Relaxed structures from a DFT study of an N vacancy near the interface of SiO2 on the polar faces of GaN

They can include metastable forms and reference structures, such as a clean host or a free molecule. Learned potentials proposed many of the starting structures, and made any amorphous part.

A reaction's end (Ga79H8N74O73Si33, charge +1), relaxed in HSE06:
267
Lattice="11.4786 0 0 -0.4415 11.4701 0 0.483 -0.349 25.1699" pbc="T T T"
N 2.316 8.872 0.443
N 8.47 7.233 0.509
N 4.602 11.14 0.613
N 9.394 4.21 0.708
N 3.235 5.756 0.723
N 0.136 6.504 0.717
N 5.417 8.035 0.69
N 6.258 4.906 0.752
N 10.724 9.598 0.818
N 7.73 10.387 0.85
N 1.903 0.489 0.854
N 10.324 1.217 0.909
N 7.204 1.954 0.905
N 1.024 3.494 0.856
N 4.121 2.747 0.976
Ga 8.023 5.46 1.25
Ga 10.276 7.767 1.225
Ga 4.082 9.374 1.214
Ga 1.895 7.087 1.262
Ga 7.201 8.582 1.301
Ga 1.044 10.116 1.307
Ga 6.765 0.142 1.382
Ga 3.73 0.909 1.353
Ga 8.986 2.456 1.429
Ga 2.775 4.021 1.441
Ga 11.137 4.766 1.354
Ga 5.008 6.228 1.368
Ga 0.574 1.729 1.496
Ga 5.888 3.213 1.528
Ga 9.466 10.918 1.484
N 10.283 7.809 3.216
N 4.1 9.339 3.223
N 6.755 0.151 3.347
N 3.688 0.915 3.339
N 11.16 4.747 3.319
N 8.072 5.528 3.257
N 4.997 6.277 3.318
N 1.913 7.066 3.255
N 7.186 8.576 3.255
N 1.039 10.096 3.275
N 0.591 1.703 3.422
N 8.957 2.461 3.39
N 5.875 3.22 3.449
N 2.775 4.001 3.38
N 9.427 10.872 3.412
Ga 9.391 4.26 3.93
Ga 0.134 6.546 3.887
Ga 8.529 7.323 3.855
Ga 5.421 8.072 3.91
Ga 2.358 8.837 3.924
Ga 10.76 9.572 3.924
Ga 1.921 0.401 3.957
Ga 10.297 1.194 4.014
Ga 7.195 1.925 4.006
Ga 4.09 2.702 4.002
Ga 1.008 3.497 3.997
Ga 6.325 5.023 3.966
Ga 3.228 5.791 3.952
Ga 7.642 10.348 3.95
Ga 4.55 11.1 3.954
N 8.542 7.379 5.8
N 1.901 0.402 5.916
N 0.998 3.482 5.939
N 9.378 4.265 5.907
N 3.253 5.771 5.91
N 0.137 6.532 5.875
N 5.436 8.053 5.896
N 2.359 8.836 5.894
N 10.768 9.592 5.881
N 7.64 10.357 5.912
N 4.549 11.097 5.925
N 10.288 1.189 5.969
N 7.174 1.937 5.95
N 4.086 2.711 5.959
N 6.347 5.026 5.951
Ga 8.114 5.615 6.387
Ga 3.657 0.902 6.547
Ga 8.936 2.467 6.527
Ga 11.147 4.747 6.529
Ga 1.92 7.046 6.498
Ga 10.303 7.83 6.495
Ga 7.193 8.583 6.524
Ga 9.423 10.838 6.523
Ga 6.754 0.145 6.556
Ga 0.599 1.686 6.561
Ga 5.864 3.23 6.563
Ga 2.755 4.004 6.559
Ga 5.008 6.277 6.583
Ga 4.12 9.315 6.566
Ga 1.031 10.099 6.562
H 8.357 6.102 8.011
N 1.935 7.026 8.432
N 6.752 0.128 8.518
N 3.628 0.871 8.502
N 0.598 1.666 8.526
N 8.901 2.415 8.463
N 5.79 3.173 8.51
N 2.698 4.002 8.508
N 11.071 4.711 8.488
N 10.316 7.831 8.459
N 7.189 8.57 8.5
N 4.136 9.283 8.547
N 1.03 10.089 8.543
N 9.436 10.796 8.48
N 5.046 6.224 8.565
Ga 10.271 1.14 9.011
Ga 0.16 6.512 9
Ga 7.134 1.924 9.143
Ga 4.002 2.681 9.073
Ga 8.574 7.431 9.141
Ga 2.337 8.782 9.137
Ga 7.669 10.356 9.15
Ga 4.536 11.107 9.119
Ga 1.9 0.384 9.228
Ga 0.962 3.452 9.201
Ga 9.415 4.064 9.243
H 7.778 4.792 9.228
Ga 3.213 5.76 9.187
Ga 5.472 8.002 9.214
Ga 10.774 9.563 9.204
Ga 6.11 4.842 9.402
N 10.22 1.163 10.889
N 0.217 6.495 10.861
N 3.974 2.725 10.959
N 7.108 1.934 11.09
N 9.373 4.164 11.143
N 3.222 5.748 11.106
N 8.495 7.215 11.08
N 2.367 8.781 11.085
N 7.737 10.34 11.093
N 4.522 11.126 11.101
N 0.889 3.412 11.221
N 5.477 8.023 11.225
N 10.778 9.46 11.241
N 1.91 0.382 11.282
N 6.16 4.904 11.364
Ga 4.121 9.318 11.471
Ga 11.118 4.835 11.649
Ga 6.789 0.125 11.691
Ga 3.726 1.011 11.74
Ga 0.42 1.549 11.711
Ga 8.902 2.362 11.7
Ga 10.339 7.566 11.657
Ga 9.529 10.883 11.678
Ga 5.691 3.057 11.802
Ga 2.713 3.976 11.797
Ga 7.994 5.41 11.771
Ga 1.887 6.986 11.78
Ga 7.26 8.592 11.858
Ga 1.087 10.009 11.924
Ga 4.881 6.257 12.016
O 10.601 6.081 13.051
O 10.943 0.316 13.173
O 4.854 2.008 13.229
H 2.737 3.927 13.326
H 1.665 6.914 13.292
O 8.902 1.938 13.448
O 6.206 11.254 13.422
O 8.17 5.356 13.556
O 7.433 8.91 13.643
O 1.477 9.752 13.66
O 4.765 6.423 13.821
Si 9.812 0.894 14.263
Si 9.591 5.589 14.251
Si 7.078 10.314 14.388
O 8.5 11.077 14.737
Si 4.938 2.392 14.838
O 6.031 3.611 14.887
O 10.143 4.23 14.903
O 3.082 8.042 14.979
Si 2.359 9.484 14.969
O 3.552 10.595 14.967
Si 3.894 6.661 15.162
O 2.813 5.443 15.32
O 9.619 6.8 15.313
O 3.487 2.873 15.351
O 10.571 1.667 15.455
O 5.428 1.158 15.737
O 0.963 3.485 15.672
O 6.101 10.196 15.686
Si 10.874 3.197 15.914
Si 2.473 3.992 15.943
O 7.355 5.816 16.038
Si 4.743 11.038 15.979
Si 6.752 4.295 16.177
O 1.49 9.618 16.304
Si 8.499 6.917 16.463
O 4.759 6.763 16.565
O 7.88 3.277 16.706
O 8.167 8.493 16.672
O 10.464 9.858 16.858
O 5.599 4.422 17.308
O 10.323 3.355 17.442
O 2.593 4.094 17.524
Si 0.456 9.597 17.516
Si 8.992 9.631 17.5
O 4.253 10.778 17.492
O 8.067 10.944 17.685
Si 5.247 5.907 17.877
O 9.091 6.442 17.885
Si 8.804 3.186 18.043
O 0.518 8.166 18.293
O 0.857 10.797 18.542
O 6.582 6.394 18.704
O 8.577 1.795 18.808
Si 2.716 4.845 18.93
O 4.04 5.785 18.934
Si 4.867 -0.187 19.023
Si 7.99 0.304 18.993
O 9.363 9.193 19.018
O 8.341 4.333 19.097
Si 8.115 5.939 19.079
O 6.402 0.283 19.159
O 1.433 5.792 19.198
O 3.964 1.14 19.27
Si 0.977 7.294 19.584
O 2.864 3.633 19.963
O 4.013 10.041 20.004
Si 1.169 -0.155 20.077
O 2.263 8.025 20.23
O 1.636 1.376 20.312
Si 3.111 2.079 20.289
O 8.131 11.074 20.338
Si 9.411 10.099 20.366
O 8.588 6.595 20.466
O 10.674 11.091 20.513
O 11.217 7.144 20.639
Si 2.859 9.357 20.927
O 1.659 10.429 21.046
Si 9.756 7.36 21.288
O 9.445 8.94 21.475
O 3.967 2.189 21.653
O 5.357 0.057 22.345
O 3.247 8.922 22.451
Si 4.84 1.496 22.8
O 9.658 6.767 22.819
O 5.73 8.978 23.421
O 4.943 4.507 23.506
O 1.137 7.665 23.528
O 6.048 2.264 23.569
O 9.796 2.252 23.628
O 11.074 4.615 23.551
O 2.348 5.053 23.569
O 1.135 1.198 23.747
O 8.378 4.438 23.655
O 6.98 6.583 23.659
O 7.797 -0.228 23.821
O 4.28 6.933 23.814
Si 2.312 8.711 23.775
O 8.319 8.654 23.847
Ga 5.614 10.718 23.779
O 9.919 10.669 23.838
Ga 0.787 5.912 23.92
Si 8.534 7.068 23.937
O 1.686 10.218 23.881
O 3.712 1.065 23.955
Si 9.807 3.79 24.049
Ga 6.618 4.02 23.958
Ga 10.868 0.91 24.095
Si 3.794 5.402 24.092
Si 5.742 7.576 24.089
Si 8.454 10.188 24.25
Si 2.334 0.298 24.262
H 1.521 3.089 25.004
H 11.153 9.38 24.974
H 7.655 1.571 25.05
H 4.682 2.415 25.131
